Calculated properties

Compound	Space group	System	Theory	Remark	Result
SrCaNI	R3m, no. 160	Ca-site Bi (Bi_{Ca}), 1 in 7	r²SCAN	-	total magnetic moment per cell 1 μ_B; largest atomic spin magnetic moment 0.114 μ_B
SrLaFeSnO6	Pc	neutral Fe vacancy, 40-atom cell	HSE06	not the ground state; doubtful: two programs disagree under PBEsol	total magnetic moment per cell 12 μ_B
θ-Al2O3	C2/m	Pb substituting for Al (6-fold site), 1 in 12	LDA	-	total magnetic moment per cell 0.986 μ_B; largest atomic spin magnetic moment 0.457 μ_B
NbGaF6	P312	neutral Ga interstitial, 24-atom cell	PBEsol	-	total magnetic moment per cell 1 μ_B
α-tungsten trioxide	P4/ncc, no. 130	W-site Ni (Ni_{W}), 12.5% Ni	PBEsol	-	total magnetic moment per cell 2 μ_B
BaSrTe2	P4/mmm	neutral Te vacancy (next to 2 Ba and 4 Sr), 32-atom cell	PBEsol	doubtful	total magnetic moment per cell 0.221 μ_B; largest atomic spin magnetic moment 0.004 μ_B
CuI2O6	P21	Au substituting for Cu, 1 in 4	BLYP	-	total magnetic moment per cell 2 μ_B; largest atomic spin magnetic moment 0.563 μ_B
anticotunnite lithium oxide	-	Li-site Cd (Cd_{Li}) (3-fold site), 1 in 32	MGGAC	-	total magnetic moment per cell 1 μ_B; largest atomic spin magnetic moment 0.283 μ_B
spinel nickel germanate	-	Ni-site Zr (Zr_{Ni}), 1 in 8	GAM	-	total magnetic moment per cell 12 μ_B; largest atomic spin magnetic moment 1.484 μ_B
ZrSSe	P3m1, no. 156	Se-site As (As_{Se}) (site 4 of 4), 25% As	RS-DDH	doubtful	total magnetic moment per cell 0.360 μ_B; largest atomic spin magnetic moment 0.137 μ_B
sillimanite (Al2SiO5)	Pnma	Mn substituting for Al (6-fold site), 1 in 8	r2SCAN+rVV10	-	total magnetic moment per cell 4 μ_B; largest atomic spin magnetic moment 3.442 μ_B
In8N3As5	Pmm2, no. 25	neutral missing In atom (v_{In}) (site 2 of 5), 32-atom cell	r²SCAN	doubtful: the moment doesn't fit the electron count, so bands are partly filled on this k-mesh	total magnetic moment per cell 2.22 μ_B; largest atomic spin magnetic moment 0.776 μ_B
Y6RuI10	P-1, no. 2	neutral missing Y atom (v_{Y}) (site 2 of 3), 34-atom cell	PBEsol	doubtful: the cell isn't fully relaxed	total magnetic moment per cell 1.009 μ_B; largest atomic spin magnetic moment 0.140 μ_B
Ga7P2As4Sb	R3m, no. 160	Ga-site Pb (Pb_{Ga}) (site 3 of 7), 1 in 21	r2SCAN+rVV10	doubtful	total magnetic moment per cell 0.349 μ_B; largest atomic spin magnetic moment 0.058 μ_B
FrRbMnF5	Pmmm, no. 47	Mn-site Co (Co_{Mn}), 1 in 4	r2SCAN+rVV10	-	total magnetic moment per cell 0.000 μ_B; largest atomic spin magnetic moment 3.408 μ_B
SrZnF4	C2/c, no. 15	Sr-site K (K_{Sr}), 1 in 4	RS-DDH	-	total magnetic moment per cell 1 μ_B; largest atomic spin magnetic moment 0.153 μ_B
Cu2TlInS4	I-4, no. 82	Tl-site Sn (Sn_{Tl}), 1 in 4	PBEsol	doubtful	total magnetic moment per cell 0.332 μ_B; largest atomic spin magnetic moment 0.053 μ_B
Sr2ScBiO6	P21/c	Ca substituting for Sc, 1 in 4	PBEsol	-	total magnetic moment per cell 0.998 μ_B; largest atomic spin magnetic moment 0.059 μ_B
CdZn3SeTe3	R3m, no. 160	Te-site Bi (Bi_{Te}) (site 3 of 3), 1 in 12	r²SCAN	doubtful: the moment doesn't fit the electron count, so bands are partly filled on this k-mesh	total magnetic moment per cell 0.776 μ_B; largest atomic spin magnetic moment 0.175 μ_B
La3InO6	Cmc21	P substituting for O (site 4 of 4), 1 in 24	r2SCAN+D3(BJ)-ATM	-	total magnetic moment per cell 1 μ_B; largest atomic spin magnetic moment 0.501 μ_B
Sr3PbTe4	Pmmm	neutral Pb vacancy, 32-atom cell	PBEsol	doubtful	total magnetic moment per cell 0.401 μ_B; largest atomic spin magnetic moment 0.103 μ_B
RbTaSBr4	C2, no. 5	neutral missing Br atom (v_{Br}) (3-fold site), 28-atom cell	r²SCAN	-	total magnetic moment per cell 1 μ_B; largest atomic spin magnetic moment 0.372 μ_B
Sn2TiO4	P4_2/mbc, no. 135	Sn-site As (As_{Sn}), 1 in 8	r2SCAN+rVV10	doubtful: the run may have ended in a false, metastable or unconverged electronic or spin state	total magnetic moment per cell 0.500 μ_B
Ge3Si3N8	R3, no. 146	Ge-site Bi (Bi_{Ge}), 1 in 6	mBJ	-	total magnetic moment per cell 1 μ_B; largest atomic spin magnetic moment 0.265 μ_B